DFT results

| formula | symmetry | case | theory | remark | formation energy E_f [eV] |
|---|---|---|---|---|---|
| Ga5PAs2Sb2 | P1 | neutral antisite P on the Ga sublattice (P_Ga) (site 2 of 5), vs. pure elements, 30 atoms/cell | HSE06 | doubtful: it includes the strain energy of another functional's geometry | 2.56 |
| ordered Sn0.125Ge0.875 | Pm | neutral Ge vacancy (V_Ge) (site 11 of 14), supercell size: 32 atoms, chemical potential limit: Ge-rich | LDA | doubtful: it includes the strain energy of another functional's geometry | 2.22 |
| ordered PtS0.25Se1.75 | P3m1 | neutral Se vacancy (V_Se) (site 4 of 7), vs. pure elements, 36 atoms/cell | rVV10 | - | 1.67 |
| TiMn3 | P3m1 | neutral Mn vacancy (V_Mn) (site 1 of 5), supercell size: 36 atoms, chemical potential limit: Mn-rich | vdW-DF2 | doubtful: it includes the strain energy of another functional's geometry | 1.95 |
| Ga5AlP2As4 | P3m1 | neutral P self-interstitial (P_i), vs. pure elements, 36 atoms/cell | WC | doubtful: it includes the strain energy of another functional's geometry | 2.51 |
| ordered IrGa0.2Al0.8 | P4/mmm | neutral antisite Ga on the Al sublattice (Ga_Al) (site 2 of 2), vs. pure elements, 40 atoms/cell | PBEsol | - | 1.10 |
| YScAs2O8 | I-4m2 | neutral H at an interstitial site (H_i), vs. pure elements, 36 atoms/cell | PBEsol | - | 1.00 |
| Rb2LaBiS4 | P2/m | neutral S vacancy (V_S) (next to 2 Bi and 1 La), vs. pure elements, 32 atoms/cell | r2SCAN | - | 3.00 |
| AgSnF6 | P-1 | neutral F vacancy (V_F) (site 3 of 3), vs. pure elements, 32 atoms/cell | PBEsol | - | 1.81 |
| AgCu6In | P-6m2 | neutral O at an interstitial site (O_i), vs. pure elements, 24 atoms/cell | HSE06 | doubtful: it includes the strain energy of another functional's geometry | 0.13 |
| Sb8Se3 | C2/m | neutral Sb vacancy (site 1 of 4), 44-atom cell, Se-rich | r2SCAN+D3(BJ) | - | 1.17 |
| PdNi2Ge2Si | P4mm | neutral Pd vacancy, 24-atom cell, from the pure elements | r2SCAN | - | 1.33 |
| NbW | P4/nmm | neutral W vacancy, 32-atom cell, W-rich | MACE-MPA-0 (machine-learned potential) | - | 3.50 |
| Ca2MgPt4Si3 | P-4m2 | neutral Si vacancy (V_Si) (5-fold site), vs. pure elements, 30 atoms/cell | PBEsol | - | 2.33 |
| Mo2Ir3Co3 | Pm | neutral antisite Co on the Ir sublattice (Co_Ir) (site 1 of 3), vs. pure elements, 32 atoms/cell | optPBE-vdW | doubtful: it includes the strain energy of another functional's geometry | 0.41 |
| NaCu2H2Se2O10 | C2/m | neutral O vacancy (V_O) (site 2 of 4), vs. pure elements, 34 atoms/cell | r2SCAN | - | 0.02 |
| LaYMn4Si4 | P4/mmm | neutral Mn-on-Si antisite (4-fold site), 30-atom cell, from the pure elements | PBEsol | doubtful | 2.22 |
| BaSrAg2Zn2 | P-3m1 | neutral Sr vacancy, 24-atom cell, from the pure elements | r2SCAN+SOC | - | 2.56 |
| MgTiCu4In2 | P4/mmm | neutral Cu vacancy (V_Cu), vs. pure elements, 32 atoms/cell | r2SCAN | - | 0.31 |
| willemite-II silicon nitride | - | neutral Si vacancy (V_Si), supercell size: 28 atoms, chemical potential limit: N-rich | r2SCAN+D3(BJ) | doubtful: it includes the strain energy of another functional's geometry | 7.92 |
| ScFe8Al3 | P3m1 | neutral antisite Sc on the Al sublattice (Sc_Al) (next to 3 Al, 12 Fe and 1 Sc), vs. pure elements, 36 atoms/cell | PET-OMat-S (machine-learned potential) | - | -0.38 |
| Cs2Na3LiAs2 | Pm | neutral Cs vacancy (V_Cs) (site 2 of 2), vs. pure elements, 32 atoms/cell | LDA | doubtful: it includes the strain energy of another functional's geometry | 2.03 |
| Ni2Cu13 | P-1 | neutral C at an interstitial site (C_i), supercell size: 30 atoms, chemical potential limit: Cu-rich | PET-OMAD-S (machine-learned potential) | - | 2.10 |
| In5N2PAs2 | Imm2 | neutral N vacancy (V_N), vs. pure elements, 30 atoms/cell | r2SCAN | - | 1.14 |